DFT results

Sr$_2$CaSn$_3$O$_9$ in Pm, monoclinic
functional: rigid-ion Morse (force field)
Voigt–Reuss–Hill shear modulus: 86.62 GPa
aggregate Young's modulus Y (VRH): 218.5 GPa
ν (Hill average): 0.261
polycrystalline longitudinal elastic wave velocity v$_l$: 6.641 km/s
transverse wave speed c$_T$ in a polycrystalline solid: 3.774 km/s
Debye temperature Θ$_D$ from the average sound velocity: 530.9 K

Sc$_4$RhCo$_2$Mg in R$\bar{3}$m, rhombohedral
functional: PET-OMat-S (machine-learned potential)
Voigt–Reuss–Hill shear modulus: 40.49 GPa
aggregate Young's modulus Y (VRH): 106.1 GPa
elastic stiffness coefficient c$_{11}$: 143.8 GPa
elastic stiffness coefficient c$_{12}$: 73.00 GPa
elastic stiffness coefficient c$_{13}$: 67.35 GPa
elastic stiffness coefficient c$_{33}$: 138.3 GPa

BaTaAs2 in P63/mmc
functional: SevenNet-l3i5 (machine-learned potential)
Voigt–Reuss–Hill shear modulus: 26.03 GPa
aggregate Young's modulus Y (VRH): 69.01 GPa
elastic stiffness coefficient c$_{11}$: 82.94 GPa
elastic stiffness coefficient c$_{12}$: 46.00 GPa
elastic stiffness coefficient c$_{13}$: 60.71 GPa
elastic stiffness coefficient c$_{33}$: 109.9 GPa

vacancy-ordered double perovskite Rb2PdBr6 in Fm-3m
functional: BEEF-vdW
Voigt–Reuss–Hill shear modulus: 5.67 GPa
aggregate Young's modulus Y (VRH): 14.60 GPa
ν (Hill average): 0.287